- NbAg3 (space group No. 225): SOGGA density of states within about 0.2 eV of the Fermi level 0.431 states/eV per atom, mean Fermi velocity 4.025 10⁵ m/s
- KScTe4 (space group P4/nbm): PET-OMat-S (machine-learned potential) shear modulus (Hill average) 16.17 GPa, Young's modulus (Hill average) 40.62 GPa, elastic constant C11 62.48 GPa, elastic constant C12 33.71 GPa, elastic constant C13 11.18 GPa, elastic constant C33 34.36 GPa